Calculated properties

Bi1 Ca1 In1 (Cmcm); r²SCAN+rVV10; bulk modulus 40 GPa